DFT results

Q: What does LAK on r2SCAN geometries give for an In atom (neighbours O at 2.01, 2.07, 2.13, 2.15 and 2.30 Å; nearest metal Ga at 3.03 Å; 2.38 Å from the defect) at an O vacancy (charge +2; the missing O was bonded to 3 In and 1 Ga; nearest metals In at 2.4 Å, In at 2.5 Å, Ga at 2.7 Å, In at 2.7 Å and Ga at 3.2 Å) in amorphous indium-gallium oxide (1:1 In:Ga) (remark: such values missed their lab check, which had only other elements; a learned potential made the glass; the structure isn't a minimum in HSE06)?
A: The nuclear quadrupole interaction constant C_Q(¹¹⁵In) is -311 MHz and the asymmetry η_Q of the quadrupole coupling tensor is 0.85.